Simulation summary

compound  space group  system  theory  remark  result
Sn₃In₈  C2/m  (1 1 0) face, 13.0 Å slab  GGA-PBEsol  doubtful  DOS within ~0.2 eV of EF 0.451 states/eV per atom
Zr5VRu4  P4/mmm  (110) surface, 9.1 Å film  HSE  -  DOS within ~0.2 eV of EF 0.492 states/eV per atom; spin polarisation in the vicinity of the Fermi level 3.76 %; maximum site-projected spin moment 2.785 μB